Simulation summary

Q: What does DFT-r2SCAN give for KTlBa$_5$Nb$_8$O$_{26}$ (Cm)?
A: The bulk modulus is 62 GPa.

Q: What does DFT-r2SCAN give for Sr$_2$BiRuO$_6$ (C2/m)?
A: The magnetic moment is 0.00 μB per atom.